{"formula": "monoclinic HfO2", "sg": "P21/c, No. 14", "case": "Se dopant on an O site (Se_{O}), on the O site with 4 Hf neighbours at a mean 2.20 Å, net spin 1 μB at charge +5 and 0 μB at charge +4", "xc": "DD-r²SCAN", "remark": "it has rearranged away from the named sites; one charge is never the lowest (negative U); an unsure charge correction; the host also self-traps holes; such barriers missed their lab check, and real ones can be far lower", "height of the crossing point above the initial-state minimum in the configuration coordinate diagram, hole capture at q = +4 [eV]": 0.06, "Marcus-theory energy barrier to hole capture, initial charge +4 [eV]": 0.07}